Calculated properties

eulytite (Bi4Si3O12) by DFT (r2SCAN) (remark: doubtful: it includes the strain energy of another functional's geometry) -> formation energy per atom -2.21 eV atom⁻¹
Nb5TiN6 [P-3m1] by r2SCAN+SOC (remark: doubtful: it includes the strain energy of another functional's geometry) -> formation energy per atom -1.25 eV atom⁻¹
TiReS2Se2 [P3m1] by r2SCAN+rVV10 (remark: doubtful: it includes the strain energy of another functional's geometry) -> formation energy per atom -0.79 eV atom⁻¹
GeSb2Se2Te2 [R3m, No. 160] by rVV10 -> formation energy per atom -0.19 eV atom⁻¹
Ga7BP8 [Pm, No. 6] by DFT (r2SCAN) -> formation energy per atom -0.45 eV atom⁻¹
ZrTi3Ge4Si4 [C2] by PET-MAD-S 1.6 (machine-learned potential) -> formation energy per atom -0.45 eV atom⁻¹
YRu3GaBi [P-6m2, No. 187] by DFT-PBE (remark: doubtful: it includes the strain energy of another functional's geometry) -> formation energy per atom -0.02 eV atom⁻¹
Cs2SnBrI5 [I4mm, No. 107] by DFT (r2SCAN) -> formation energy per atom -1.29 eV atom⁻¹
GeSc2S2Te2 [I-4m2, No. 119] by DFT-PBEsol -> formation energy per atom -1.03 eV atom⁻¹
ordered In0.4Ga0.6P0.8As0.2 [Imm2, No. 44] by DFT-PBE -> formation energy per atom -0.31 eV atom⁻¹
Ga5SbSe4Te5 [Cm] by DFT (LDA) -> formation energy per atom -0.26 eV atom⁻¹
Li3Ag3NAs [P3m1, No. 156] by MACE-MPA-0 (machine-learned potential) -> formation energy per atom 0.03 eV atom⁻¹
La2SbF2Cl [P4mm, No. 99] by DFT (r2SCAN) -> formation energy per atom -3.01 eV atom⁻¹
ReSSe [P-3m1] by PBE+D3(BJ) -> formation energy per atom -0.27 eV atom⁻¹
YNi2Ga2C [I4/mmm, No. 139] by vdW-DF-C09 (remark: doubtful: it includes the strain energy of another functional's geometry) -> formation energy per atom -0.21 eV atom⁻¹
AuSn [Pnma, No. 62] by DFT-PBE (remark: doubtful: it includes the strain energy of another functional's geometry) -> formation energy per atom -0.09 eV atom⁻¹ [measured: AuSn (hexagonal, P63/mmc): formation enthalpy -30.5 kJ/mol (298 K)]